Ca₂Pd₂Zn (Immm, orthorhombic) was studied in PBEsol, where its lowest optical phonon frequency at Γ (imaginary shown as negative) equals 93.49 cm⁻¹, its total EPC strength λ equals 0.195 and its electron mean free path at 300 K equals 16.93 nm. Within r²SCAN, HfPtO₄ (I4₁md, tetragonal) (with the lattice vectors of GePtO₄) is found to have a lowest optical phonon frequency at Γ (imaginary shown as negative) of -199.4 cm⁻¹. Ag₂ZnSiO₄ (Pc, monoclinic) ((001) plane strained biaxially by +1.5%) was studied in PBEsol, where its lowest optical phonon frequency at Γ (imaginary shown as negative) equals 40.49 cm⁻¹. Within PBEsol, ZrTiAs (I4/mmm, tetragonal) is found to have a lowest optical phonon frequency at Γ (imaginary shown as negative) of 118.6 cm⁻¹. Na₂CsNbO₄ (I4̄2m, tetragonal) ((001) plane strained biaxially by -3%) was studied in PET-OMAD-S (machine-learned potential), where its lowest optical phonon frequency at Γ (imaginary shown as negative) equals 80.60 cm⁻¹. L12 TiCo₃ ((111) plane strained biaxially by -1.2%) was studied in PBEsol (remark: doubtful: the cells may be in different spin or electronic states, so their differences needn't come from the stated change), where its lowest optical phonon frequency at Γ (imaginary shown as negative) equals 206.8 cm⁻¹. WPt₂ (Immm, orthorhombic) (ε_biax = +3% in the (001) plane, all other strains zero) was studied in HSE12, where its lowest optical phonon frequency at Γ (imaginary shown as negative) equals 93.83 cm⁻¹. GeH₃Cl (Cmc2₁, orthorhombic) was studied in LDA, where its lowest optical phonon frequency at Γ (imaginary shown as negative) equals 58.32 cm⁻¹. Within PBEsol, TaMoSi₃C₅ (R3m, rhombohedral) is found to have a lowest optical phonon frequency at Γ (imaginary shown as negative) of 62.58 cm⁻¹. LaGaSe2 (P21) (+3% biaxial strain in the (001) plane) was studied in HSE06, where its lowest optical phonon frequency at Γ (imaginary shown as negative) equals 57.81 cm⁻¹. Within PBEsol, RbHS (P21/m) (on the lattice of CsHS) is found to have a lowest optical phonon frequency at Γ (imaginary shown as negative) of 35.36 cm⁻¹, a direction-averaged optical dielectric constant of 2.708 and a static refractive index n(0) averaged over directions of 1.646. Within HSE06, Cd₃Pt₄Zn (I4/mmm, tetragonal) is found to have a lowest optical phonon frequency at Γ (imaginary shown as negative) of 69.98 cm⁻¹. NaAlSiSe₄ (I4̄, tetragonal) was studied in PBEsol, where its lowest optical phonon frequency at Γ (imaginary shown as negative) equals 60.01 cm⁻¹, its direction-averaged optical dielectric constant equals 5.652, its static refractive index n(0) averaged over directions equals 2.377 and its birefringence (n_e − n_o) equals -0.037. VRh (Cmmm, orthorhombic) ((100) plane strained biaxially by +1.5%) was studied in r²SCAN, where its lowest optical phonon frequency at Γ (imaginary shown as negative) equals 137.1 cm⁻¹. Mg3Sn3S4Se2 (P3m1) was studied in PET-OMat-S (machine-learned potential), where its lowest optical phonon frequency at Γ (imaginary shown as negative) equals 39.67 cm⁻¹. PdNi₂Ga (P4/mmm, tetragonal) ((110) plane strained biaxially by -0.8%) was studied in PBEsol, where its lowest optical phonon frequency at Γ (imaginary shown as negative) equals 130.5 cm⁻¹. Cd₃HgTe₄ (Pmm2, orthorhombic) was studied in LDA, where its lowest optical phonon frequency at Γ (imaginary shown as negative) equals 23.89 cm⁻¹. CuPtAgAl (F4̄3m, cubic) was studied in BLYP, where its lowest optical phonon frequency at Γ (imaginary shown as negative) equals 101.7 cm⁻¹. TaSi₂C₃ (P3m1, trigonal) (under uniaxial strain of +2% in the [0001] direction, other dimensions fixed) was studied in HSE06, where its lowest optical phonon frequency at Γ (imaginary shown as negative) equals 67.03 cm⁻¹. Within PET-OMat-S (machine-learned potential), CoPSe (P2₁3, cubic) is found to have a lowest optical phonon frequency at Γ (imaginary shown as negative) of 161.7 cm⁻¹. Within PBEsol, LiGaSe2 (I-42d) is found to have a lowest optical phonon frequency at Γ (imaginary shown as negative) of 66.53 cm⁻¹, a direction-averaged optical dielectric constant of 5.998, a static refractive index n(0) averaged over directions of 2.449 and a birefringence (n_e − n_o) of 0.097. Within MACE-MPA-0 (machine-learned potential), Hg₂SeTe (P3m1, trigonal) (with the lattice vectors of Cd₂SeTe) is found to have a lowest optical phonon frequency at Γ (imaginary shown as negative) of 20.30 cm⁻¹. Within r²SCAN+D3(BJ), tetradymite-type Bi₂Se₂Te ((0001) plane strained biaxially by -0.75%) is found to have a lowest optical phonon frequency at Γ (imaginary shown as negative) of 42.23 cm⁻¹. Within HSE06, Al₂SbAs (P4/mmm, tetragonal) (remark: doubtful) is found to have a lowest optical phonon frequency at Γ (imaginary shown as negative) of -102.1 cm⁻¹.